Simulation summary

According to HSE06-D3(BJ), the band of the Si-O stretch of O bonded to Hf and Si (mixed with the Hf-O stretch of O bonded to Hf and Si; one mode per cell) at the reacting site after the step O-HfBr3* + H2S → O-HfBr2(SH)* + HBr (earlier: HfBr4 binds at O-H and loses Br as HBr) on (101) surface of α-cristobalite SiO₂ with 4.9 Q³ silanols/nm² (cell area 1.6 nm²) (remark: the product may have lower forms) has a mean length of the stretching bonds of 1.615 Å.